Computed values

Crystal & Space group & Theory & Result \\
\hline
Ho3Cu4Ge4 & Immm & r2SCAN & interband ε2 (0.5 eV) 37; interband ε2 (0.75 eV) 21; interband ε2 (1 eV) 14; interband ε2 (1.25 eV) 14; interband ε2 (1.5 eV) 15; interband ε2 (2 eV) 18 \\
Hf₂ZrNiPd₃As₄ & Pm, no. 6 & r2SCAN & electrons per atom (filled shells, Hf 5d) 3.0; band centre from the Fermi level (filled shells, Hf 5d) -3.23 eV; electrons per atom (filled shells, Zr 4d) 3.1; band centre from the Fermi level (filled shells, Zr 4d) -3.00 eV; electrons per atom (filled shells, Ni 3d) 8.9; band centre from the Fermi level (filled shells, Ni 3d) -2.02 eV \\